Calculated properties

* hafnium germanate (HfGeO4) (P21212), (0 0 1) surface, thickness t = 11.0 Å: HSE06 E_vac − E_CBM 1.78 eV
* ZnHg2Te3 (I-4m2), (1 0 0) surface, thickness t = 11.2 Å: TM E_vac − E_CBM 4.13 eV
* beryllium hydride (BeH2) (I-42d), (1 1 0) surface, thickness t = 11.1 Å: r2SCAN E_vac − E_CBM 3.33 eV
* HgZn4S3Te2 (R3m), (11-20) surface, 8.1 Å film: r2SCAN E_vac − E_CBM 3.95 eV
* alpha-lithium azide, (0 1 0) surface, thickness t = 11.5 Å: HSE06 E_vac − E_CBM 1.49 eV
* MoRbPO5Cl (P4/nmm), (1 0 0) surface, thickness t = 6.5 Å: r2SCAN E_vac − E_CBM 3.35 eV
* lead(II) sulfide (PbS) (P63/mmc), (11-20) surface, thickness t = 8.1 Å: r2SCAN E_vac − E_CBM 3.40 eV; vs measured: PbS (Fm-3m): electron affinity = 4.6 eV (300 K)
* Cu2ZnSnSeTe3 (Cm), (010) surface, 8.5 Å film: LDA E_vac − E_CBM 3.89 eV